| Compound | Functional | Remark | Result |
|---|---|---|---|
| PdCoO2 (0001) contact to rhombohedral Al2O3 (0001) | r2SCAN+rVV10 with HSE06 band edges | this method failed a lab check: a barrier's change between two metals on one substrate | electron barrier 3.72 eV; hole barrier 4.48 eV |
| Ir (111) on top of Sr-terminated SrZrO3 (101) | r2SCAN+rVV10 with HSE06 band edges | - | electron barrier 2.32 eV |
| TiGe2 on AlGaN2(0001) | r2SCAN with HSE06 band edges | this method failed its lab check | electron barrier 1.41 eV; hole barrier 2.77 eV |
| Nb3Te4 (10-10) contact to FeAs2 (010) | r2SCAN+rVV10 with HSE06 band edges | this method failed a lab check: a barrier's change between two metals on one substrate | electron barrier 0.41 eV; hole barrier 0.91 eV |